Sr₂Au₄Zn₃Ga (P4̄m2, No. 115) by vdW-DF3-opt2 → density of states within about 0.4 eV of the Fermi level 0.424 states/eV per atom